GGA-PBEsol run on TiRhAl₅ (P4/mmm) finished: minimum optical phonon frequency ω_min at the Γ point (imaginary modes negative) = 163.6 cm-1
r²SCAN run on cubic Rb₂TeI₆ finished: direction-averaged optical dielectric constant = 4.885, directionally averaged long-wavelength refractive index = 2.210, n_e − n_o = 0.000
HSE run on Ti₂MoAl (Ama2) finished: density of states within about 0.2 eV of the Fermi energy = 0.684 states/eV per atom
WC run on LiBiF₆ (P312) finished: calculated energy gap = 2.92 eV
r²SCAN run on beta-Ga2O3 (C2/m), +1.5% biaxial strain in the (010) plane finished: static dielectric constant ε_0 = 11.2 [observed: unstrained Ga2O3 (C2/m): static permittivity 10 (approximate)]
GGA-PBEsol run on ScIr2Ga (Fm-3m) finished: density of states within about 0.2 eV of the Fermi energy = 0.102 states/eV per atom
r²SCAN run on Zr₂Zn₃Ga (Pmm2) finished: density of states within about 0.2 eV of the Fermi energy = 0.463 states/eV per atom, direction-averaged Drude plasma frequency = 3.592 eV, (ρλ)_avg over directions = 17.00 10⁻¹⁶ Ω m²
HSE run on In₂Al₅As₄Bi₃ (R3m), same cell size and shape as In₂Al₅As₄Sb₃ finished: calculated energy gap = 0.00 eV